Computed values

Calculations on a near-interface O vacancy with 2 incorporated H atoms in an amorphous Al$_{2}$O$_{3}$/bixbyite In$_{2}$O$_{3}$(001) stack (4.7 Å away from interface 1, within the bixbyite In$_{2}$O$_{3}$) with r2SCAN (remark: one site in one model; a metastable level in HSE06; the passivant doesn't stay bonded at the defect; the same calculation in HSE06 missed its lab check) yield a transition level above valence band of bixbyite In2O3 (+4/+3) of 1.63 eV and a transition level above valence band of bixbyite In2O3 (+3/+2) of 0.80 eV.